DFT results

| Formula | Space group | System | Method | Remark | ZPE-uncorrected E$_{bind}$(N_i–vacancy) with attraction taken as positive [eV] | N–vacancy binding energy (relative to interstitial N, positive for attraction, with r2SCAN ZPE correction) [eV] |
|---|---|---|---|---|---|---|
| Ta2AlC | P63/mmc | N trapped at a vacancy of Al, N next to 3 Al and 2 Ta | r2SCAN+rVV10 on rescaled r2SCAN geometries | not checked against measurements; a site further from the vacancy may bind it more | -0.16 | -0.16 |
| titanium(IV) carbide | #225 | N bound to the Ti vacancy, N with 5 Ti in its coordination shell, host C pushed out of the lattice sites | r2SCAN+rVV10 on rescaled r2SCAN geometries | not checked against measurements; the lowest interstitial has a host atom off its site, which may take a high barrier to reach; in the undisturbed crystal it would dissolve less, bind to vacancies much more strongly and perhaps move faster; the lone vacancy reconstructs, with host C displaced off the lattice sites | 3.52 | 3.52 |